Computed values

Hg2SSe (No. 115) | MACE-MPA-0 (machine-learned potential) (remark: without LO-TO splitting) | maximum zone-center phonon frequency (no LO-TO splitting) 202 cm-1